First-principles data

When the (11-20) surface of Mg4Ag3Ge (space group R-3m) (9.3 Å film) is calculated with PBEsol, the work function is 3.99 eV.
When ScPt3Ga3(10-11) surface (space group R-3) (11.0 Å film) is calculated with HSE06, the work function is 4.32 eV.
When LaPdHg(10-10) surface (space group P-62m) (20.0 Å film) is calculated with HSE06, the work function is 3.12 eV.
We ran HSE06 on the (110) surface of RhInBi (space group F-43m) (20.5 Å film) and found that its work function is 4.36 eV.
When PtAg3(11-20) surface (space group R-3m) (4.2 Å film) is calculated with WC, the work function is 4.29 eV.
We ran N12 on SrMgPd2(11-20) surface (space group R-3m) (6.8 Å film) and found that its work function is 3.21 eV.
When NiCu2Zn3(10-10) surface (space group P-3m1) (7.1 Å film) is calculated with PBEsol, the work function is 4.66 eV.
When the (100) surface of V10Mn (space group C2/m) (20.6 Å film) is calculated with r2SCAN, the work function is 3.86 eV.